First-principles data

Within rev-vdW-DF2, H2O(ads) → OH(ads) + H(ads) on Rh(211) with 1.7 nm⁻² of preadsorbed hexafluoroacetylacetonate (1.78 nm² cell, hfac: hexafluoroacetylacetonate) (remark: the layer has a lower arrangement that the search missed; counts from the reactant's rearranged layer; the search may have missed a lower arrangement of the layer) is found to have an O-H bond length in the transition state (breaking bond) of 1.57 angstrom, a TS imaginary mode frequency with a frozen slab (absolute value) of 697 cm-1, a net atomic Bader charges summed over the adsorbate in the transition state of -0.20 e and a ZPE correction to the forward barrier of -0.21 eV.